{"formula": "rhombohedral Ti4MoC5", "sg": "No. 166", "xc": "PET-MAD-S 1.6 (machine-learned potential)", "average volume per atom [Å³/atom]": 10.2}
{"formula": "hexagonal ZnSnS2", "sg": "No. 187", "case": "at p = 0.5 GPa", "xc": "rev-vdW-DF2", "computed VBM–CBM gap [eV]": 0.41}
{"formula": "orthorhombic ZrAg5Sn2", "sg": "No. 25", "case": "(100) plane strained biaxially by +2%", "xc": "r2SCAN", "average volume per atom [Å³/atom]": 20.1}
{"formula": "tetragonal KMgSb", "sg": "No. 129", "case": "using the KMgBi cell parameters", "xc": "r2SCAN", "remark": "without LO-TO splitting", "highest phonon wavenumber at q = 0 (without LO–TO splitting) [cm^-1]": 260}
{"formula": "zinc-blende silicon carbide", "xc": "PBE", "mean high-frequency relative permittivity": 6.956, "isotropically averaged refractive index n(λ → ∞)": 2.637, "double refraction (ne − no)": 0.000, "lab value": "electronic permittivity = 6.38 (3C, infrared transmission), refractive index = 2.66 (beta, at 568 nm); SiC (α (4H or 6H)): size of the birefringence = 0.043 (single crystal, at 589 nm)"}
{"formula": "BiFeO3", "sg": "R3c", "case": "-1% biaxial strain in the (0001) plane", "xc": "WC", "remark": "not the ground state", "total magnetic moment per atom [μB/atom]": 0.61, "lab value": "BiFeO3 (perovskite): saturation moment per atom = 0.01 μB (in a saturating field, 5 K, weak ferromagnetism of canted antiferromagnet, epitaxial film, SQUID magnetometry)"}
{"formula": "tetragonal Mg2AgSn2", "sg": "No. 141", "case": "(100) plane strained biaxially by +0.75%", "xc": "PBEsol", "electronic DOS in a window of about ±0.2 eV centered on the Fermi energy [states/eV per atom]": 0.421, "average in-plane stress (tensile positive) [GPa]": 0.698}
{"formula": "rhombohedral Ta2CoNiSi2", "sg": "No. 160", "case": "+3.38% [11-20]/[1-100] shear strain", "xc": "PBEsol", "electronic DOS in a window of about ±0.2 eV centered on the Fermi energy [states/eV per atom]": 0.509, "E(ε) − E(0) [meV/atom]": 5.269, "tangential stress [GPa]": 3.432}
{"formula": "monoclinic InGaAl2P4", "sg": "No. 8", "xc": "LDA", "computed Eg^dir [eV]": 1.558}
{"formula": "orthorhombic ZrHf3O8", "sg": "No. 71", "case": "using the ZrTi3O8 cell parameters", "xc": "PBEsol", "average electron effective mass [m_e]": 0.67}
{"formula": "trigonal CsSbP2O8", "sg": "No. 147", "case": "+1.6% [0001] uniaxial strain, lateral dimensions fixed", "xc": "HSE06@PBE", "computed Eg^dir [eV]": 5.198}
{"formula": "trigonal Ga2SeS", "sg": "No. 156", "xc": "PBE+D3(BJ)", "average volume per atom [Å³/atom]": 23.2}